First-principles data

CsRbSiS3 (C2/m)
functional: r²SCAN+rVV10
V/N: 30.7 A^3/atom

Cu4Al (P21/m)
functional: r2SCAN meta-GGA
density of states at the Fermi level: 0.28 per eV per atom

CoTi(SO4)3 (Cc)
functional: r²SCAN+U
effective hole mass 2° away from the [10−1] direction: 40 m_e
effective hole mass parallel to b: 41 m_e
hole effective mass at 20° from the normal to the ab plane: 49 m_e

Cu15InAl4 (P4/mmm)
functional: r2SCAN meta-GGA
resistivity × MFP, worst axis: 9.90 ×10⁻¹⁶ Ω m²

Pt7Zn3 (C2/m)
functional: r2SCAN meta-GGA
ε_2^inter(3 eV): 15
ε_2^inter(5 eV): 5.5

CaMg4Au (Pmma)
functional: r2SCAN meta-GGA
electric field gradient V_zz at Ca: 1.86 ×10²¹ V/m²
η_Q(Ca): 0.71
size of the Ca NMR quadrupolar coupling C_Q: 1.83 MHz
highest ν_NQR(Ca): 0.371 MHz

Cs2TlCrI6 (Fm-3m)
functional: r²SCAN+U+rVV10
Cr spin moment magnitude (with SOC): 3.30 μB

C12H20Cl8N2Ni3O2 (P-1)
functional: r²SCAN+rVV10
C11: 39.8 GPa
C12: 13.2 GPa
C13: 11.8 GPa
C22: 36.2 GPa
C23: 11.3 GPa
C33: 30.8 GPa

EuTiF6 (Fm-3m)
functional: r2SCAN meta-GGA
m_e* (DOS): 8.0 m_e
effective conduction band density of states (300 K): 5.7e+20 cm^-3
energy separation to the next conduction band of the same spin: 0.00 eV
absolute energy difference between the majority- and minority-spin conduction band edges: 0.47 eV
m_dh*: 42 m_e
valence-band effective DOS at 300 K: 6.9e+21 cm^-3

terbium hexaboride (Pm-3m)
functional: r2SCAN meta-GGA
small-sphere absorption in water over the 400–700 nm range: 13 μm²/μm³
small-sphere absorption in water over the 700–1350 nm range: 24 μm²/μm³

Ag2MnP2S6 (C2/c)
functional: r²SCAN+rVV10
total magnetic moment per atom: 0.00 Bohr magnetons per atom

NbReSi (Ima2)
functional: r2SCAN meta-GGA
C44: 112 GPa
C55: 156 GPa
C66: 163 GPa

LaNiAu (C2/m)
functional: r2SCAN meta-GGA
electric field gradient V_zz at La: -5.57 ×10²¹ V/m²
η_Q(La): 0.76
size of the La NMR quadrupolar coupling C_Q: 27.8 MHz
highest ν_NQR(La): 5.59 MHz
electric field gradient V_zz at Ni: -3.28 ×10²¹ V/m²
η_Q(Ni): 0.72

KCaAlTe3 (Cmcm)
functional: r²SCAN+rVV10
minimum Al–Te interatomic distance: 2.58 Å
minimum Ca–Te interatomic distance: 3.15 Å
minimum K–Te interatomic distance: 3.57 Å

K4Sm3TbTe8 (R-3m)
functional: r²SCAN+rVV10
m_e* in the ab plane: 0.45 m_e
c-axis electron effective mass: 0.76 m_e

Ca2MnRh2 (C2/c)
functional: r2SCAN meta-GGA
number of 3d electrons per manganese atom in filled states: 5.5
barycentre of the filled part of the Mn 3d band referenced to the Fermi energy: -2.93 eV
number of 4d electrons per rhodium atom in filled states: 8.8
barycentre of the filled part of the Rh 4d band referenced to the Fermi energy: -1.99 eV